1. LaZrSbO6 [P312], (11-20) surface, 5.4 Å film: hybrid DFT (HSE06) surface energy γ 1.1 J m⁻²
2. ordered CaS0.8Se0.2 [C2/m], (010) surface, 8.0 Å thick layer: HSE12s E_vac − E_VBM 5.1 eV
3. TbAl2 [Fd-3m]: r2SCAN+SOC D(E) averaged from about 0.4 eV below to about 0.4 eV above EF 0.692 states/eV per atom, largest atomic spin magnetic moment 5.982 μB, magnitude of the largest atomic orbital magnetic moment 0.399 μB
4. Ba5Bi2O2 [C2/m], (010) surface, 5.5 Å thick layer: PBEsol+D3 calculated energy gap 0.5 eV
5. RbKAu2S2 [Amm2]: M11 calculated largest energy gap near the Fermi level 7.472 eV, calculated electronic gap between occupied and empty levels 7.472 eV
6. 1T-TiSSe, nanosheet, 1L: r2SCAN+D3(BJ) mean nearest-neighbour (NN) spacing 2.460 Å, thickness between the outermost atoms 2.932 Å, lattice parameter along the a axis 3.471 Å
7. CaGa2SiN4 [I-42m], point defect N_i (q = 0), 32-atom supercell, referenced to the pure elements: DFT (r2SCAN) energy of formation 3.7 eV
8. MgLaGa2Al [I-4m2], (100) surface, 4.3 Å film: DFT (PBEsol) calculated energy gap 0.0 eV
9. BaYPt2P2 [P-3m1], point defect Vac_Ba (q = 0), 24 atoms per supercell: HISS+SOC D(E) averaged from about 0.4 eV below to about 0.4 eV above EF 0.395 states/eV per atom
10. Ti3Se5Te [P31m]: PBEsol+DMFT long-time d-shell moment in the paramagnet (maximum over sites) 0.069 μB, maximum short-time (τ = 0) d-shell moment 1.483 μB, m*/m_band 1.113
11. In4Al3P4As3 [P1], point defect Vac_In (q = 0) (site 1 of 4), 28 atoms per supercell: r2SCAN+D3(BJ) calculated largest energy gap near the Fermi level 1.415 eV, calculated electronic gap between occupied and empty levels 0.000 eV
12. CdZn3S2Te2 [P3m1]: DFT-LDA calculated Eg (direct) 0.172 eV
13. Au2Sn3 [R-3c]: DFT-LDA (remark: doubtful: it includes the strain energy of another functional's geometry) formation energy -0.1 eV atom⁻¹
14. Mg7BiTe8 [P-4m2], distant dopant pair: DFT-LDA (remark: doubtful: the moment doesn't fit the electron count, so bands are partly filled on this k-mesh) net magnetic moment of the simulation cell (spin only) 1.556 μB, largest atomic spin magnetic moment 0.205 μB
15. ordered Sn0.6Si0.4 [Imm2]: N12 (remark: doubtful: it includes the strain energy of another functional's geometry) formation energy 0.1 eV atom⁻¹
16. La3YSb4 [Cmmm], point defect Vac_Sb (q = 0) (next to 5 La and 1 Y), 32-atom supercell, referenced to the pure elements: hybrid DFT (HSE06) (remark: doubtful: it includes the strain energy of another functional's geometry) energy of formation 3.3 eV
17. MoSeTe [Pnnm], nanosheet, 3-layer: r2SCAN+D3(BJ) E_vac − E_VBM 5.0 eV
18. InGa2AlSe4 [P3m1], point defect Hg_Al (next to 1 In and 3 Se), substitution level 1/6: r2SCAN+D3(BJ) calculated largest energy gap near the Fermi level 0.973 eV, calculated electronic gap between occupied and empty levels 0.000 eV
19. Hf4S4SeTe3 [P3m1], point defect O_S (site 2 of 4), substitution level 1/12: DFT (r2SCAN) D(E) averaged from about 0.4 eV below to about 0.4 eV above EF 0.217 states/eV per atom
20. V5GaGe2 [C2/c], point defect Ge_Ga (q = 0), 32 atoms per supercell: SG4 D(E) averaged from about 0.4 eV below to about 0.4 eV above EF 0.832 states/eV per atom
21. Mg2ZrPt3 [P-3m1], point defect In_Mg (site 3 of 3), substitution level 1/12: SevenNet-l3i5 (machine-learned potential) substitution energy 0.2 eV
22. ordered ZnS0.2Te0.8 [Cm], point defect Cl_Te (site 2 of 2), substitution level 1/12: DFT (r2SCAN) lattice parameter along the a axis 7.266 Å, b lattice parameter 21.20 Å, lattice parameter c 4.242 Å, average of the 4 shortest interatomic distances from the doping site 2.719 Å, volume change per atom 0.274 %
23. Na2LaSbTe2S2 [P2/m]: DFT-LDA (remark: doubtful: it includes the strain energy of another functional's geometry) formation energy referenced to the P2/m phases of Na2LaSbTe4 and Na2LaSbS4 24.58 meV per atom
24. Cd6S5Se [Cm], neutral S vacancy (site 2 of 5), 36-atom cell, from the pure elements: SevenNet-l3i5 (machine-learned potential) energy of formation 2.8 eV